Crystal & Space group & Case & Method & Remark & Result \\
\hline
amorphous multicomponent oxide with In, Ga and Zn cations in a mole ratio of 1:4:1 & - & O atom (neighbours Ga at 1.86 Å (which has 3 O), Ga at 1.89 Å (4 O), Ga at 1.93 Å (4 O); 3.22 Å from the defect) at an O vacancy with one H 3.0 Å away (charge 0; as a hydroxyl; the missing O was bonded to 1 In and 2 Ga; the metals nearest to the vacant site are Ga at 1.4 Å, In at 1.7 Å, Ga at 1.7 Å, Ga at 3.3 Å and Ga at 3.4 Å) & r2SCAN & a learned potential made the glass; it may ionize in a larger cell & net s spin on the atom (in its PAW sphere) 0.013 electrons; net p spin on the atom (in its PAW sphere) 0.031 electrons \\
zincite (ZnO) & - & In replacing Zn complexed with N replacing O, charge 0, C3v symmetry, local vibrational mode: the 2nd highest of 2, 2-fold degenerate & HSE06 at r2SCAN's lattice & its lab check passed, but had no case like this & harmonic wavenumber 633 cm-1 \\
amorphous multicomponent oxide with In, Ga and Zn cations in a mole ratio of 2:1:3 & - & O atom (bonded to 1 In and 2 Zn; to 2 In and 2 Zn without the defect; 3.11 Å from the defect) at an O vacancy with two H 3.6 and 3.9 Å away (charge +2; as one H on metal and a hydroxyl; the missing O was bonded to 1 In and 3 Zn; the metals nearest to the vacant site are Zn at 1.7 Å, Zn at 2.2 Å, Zn at 2.2 Å, In at 2.5 Å and Zn at 3.0 Å) & r2SCAN & such values missed their lab check; a learned potential made the glass & quadrupole coupling C_Q of ¹⁷O -3.70 MHz; field-gradient asymmetry η 0.85 \\
shorted ferroelectric capacitor with P4mm PbZr$_{0.5}$Ti$_{0.5}$O$_{3}$(001) meeting the terminal Ir plane of IrAl(001) at both interfaces & - & 16 cation planes thick, ending in (Zr,Ti)O2 below and PbO above, ordered alloy, CsCl-type IrAl strained to fit the film, abrupt single-domain model, at the bottom electrode & TASK on r2SCAN+rVV10 geometries & the same calculation in r2SCAN+rVV10 missed its lab check; the electrode is strained by up to 5.7%; sensitive to the k-mesh; carriers spilled into the film in r2SCAN+rVV10, so barriers and fields reflect a pinned band edge, not the interface; includes any change in the interface's bonding & change in the electron barrier on polarization switching (pointing away from the electrode minus toward it) 1.76 eV \\
W on Ga's site with added H near the interface of amorphous SiO2 on β-Ga2O3(-201) & - & 2.6 Å into the β-Ga2O3 from interface 1 & HSE06 & one site in one model; includes a wider rearrangement of the stack; its depth differs with its charge; not checked against measurements & binding energy (positive if bound) relative to a free H atom (charge +1 before and after) 2.08 eV \\
dissociation step *Al(CH$_{3}$)$_{2}$ → *Al(CH$_{3}$) + *CH$_{3}$ on the (110) facet of RuAl terminated by both Al and Ru & - & - & harmonic transition-state theory on RPBE//rev-vdW-DF2 & no saddle, as the path falls straight to the products & log10 of the forward rate constant in s⁻¹ (200 °C) 12.2; log10 of the forward rate constant in s⁻¹ (300 °C) 12.2; log10 of the forward rate constant in s⁻¹ (400 °C) 12.2; log10 of the backward rate constant in s⁻¹ (300 °C, per site at unit coverages) 11.0 \\
the reaction RuCl2(CO)3* → RuCl(CO)3* + Cl* on Ru(0001) precovered with 13.8 Al per nm² & - & 1.02 nm² cell & harmonic transition-state theory on r2SCAN+rVV10//rev-vdW-DF2 & the same calculation in rev-vdW-DF2 missed its lab check on clean surfaces' barriers; may be too fast, as any rise to the separated fragments isn't counted & log10 of the reaction probability per collision from the gas (300 °C) 0.0 \\
β-Si$_{3}$N$_{4}$ & - & Al replacing Si complexed with Mg replacing Si, in its lowest form at each charge & HSE06 & the pair may not be bound; the supercell may bias an open shell's anisotropy; not checked against measurements & change in formation energy at a hydrostatic volume change of -1.5% (charge -2, Fermi level at the valence band top) 356 meV; change in formation energy at a hydrostatic volume change of +1.5% (charge -2, Fermi level at the valence band top) -357 meV; change in formation energy at -2% biaxial strain in the (001) plane (charge -2, Fermi level at the valence band top) 640 meV; change in formation energy at +2% biaxial strain in the (001) plane (charge -2, Fermi level at the valence band top) -744 meV; change in formation energy at -1% strain under uniaxial stress along [100] in the most favourable orientation (charge -2, Fermi level at the valence band top) 40 meV; change in formation energy at +1% strain under uniaxial stress along [100] in the most favourable orientation (charge -2, Fermi level at the valence band top) -164 meV \\
slab model of the monoclinic Hf$_{0.5}$Zr$_{0.5}$O$_{2}$ ($\bar{1}$11) surface (P21/c, free-standing, 6 cation layers) & - & Hf and Zr in alternate planes, bare, doped with 1 Be for Hf and 1 O vacancy per 44 Å² cell, dopants in the outermost cation layer & r2SCAN+rVV10 & this method missed its lab check & segregation energy from the film's middle (negative if favorable) -2.192 eV per Be \\
amorphous InGaZnO$_{4}$ with 6.9 OH/nm² & - & band of the bend of OH bonded to Ga and In (the higher in wavenumber of 2 such; one mode per cell) at the reacting site after the step O-H* + HfCl4 → O-HfCl3* + HCl, 1.2 nm² cell & r2SCAN+rVV10 & such values missed their lab check in r2SCAN+rVV10; one small patch, and a learned potential made the glass; the product may have lower forms & harmonic wavenumber 1105 cm-1; harmonic wavenumber with D in place of H 813 cm-1 \\
cubic AlMo$_{3}$ & Pm$\bar{3}$n & Li replacing Mo, rich limits set by the pure elements or spontaneous vacancies, ignoring other compounds & r2SCAN & not checked against measurements & solution energy (Mo-rich, Li from bulk Li) 1.88 eV; solution energy (Al-rich, Li from bulk Li) 1.54 eV \\
wurtzite GaN & - & Ca replacing Ga complexed with Zn replacing Ga, charge -1, spin 1/2, about Cs symmetry, nucleus: Ga with 4 N at 1.94 to 1.95 Å, 3.35 Å from the atom with the most spin & PBEsol on HSE06 geometries & - & quadrupole coupling eQVzz/h of ⁶⁹Ga 3.71 MHz; net spin on the atom (in its Voronoi cell) -0.001 electrons \\